Computed values

formula  system  theory  internuclear distance of the antimony-silicon bond [angstrom]
gaseous tris(trimethylsilyl)antimony (Sb(SiMe3)3)  Sb atom (bonded to 3 Si), isolated gas-phase molecule  r2SCAN+rVV10  2.58